DFT results

Ba2Ru3O9 (I23); r2SCAN+Gutzwiller; quasiparticle mass renormalisation m*/m_DFT within the Gutzwiller approximation (GA): 1.09; single-component local moment m_rms of the most magnetic site within the Gutzwiller approximation (GA): 1.62 Bohr magnetons
CuV2S4 (Fd-3m); PBEsol+Gutzwiller; quasiparticle mass renormalisation m*/m_DFT within the Gutzwiller approximation (GA): 1.21; Sommerfeld coefficient γ per formula unit in the Gutzwiller approximation: 15.9 mJ/(mol K²); single-component local moment m_rms of the most magnetic site within the Gutzwiller approximation (GA): 1.79 Bohr magnetons
Co2PdZn2 (I4/mmm); r2SCAN+Gutzwiller; quasiparticle mass renormalisation m*/m_DFT within the Gutzwiller approximation (GA): 1.23; single-component local moment m_rms of the most magnetic site within the Gutzwiller approximation (GA): 1.33 Bohr magnetons
ThCo2Si2 (I4/mmm); r2SCAN+Gutzwiller; quasiparticle mass renormalisation m*/m_DFT within the Gutzwiller approximation (GA): 1.14; single-component local moment m_rms of the most magnetic site within the Gutzwiller approximation (GA): 1.28 Bohr magnetons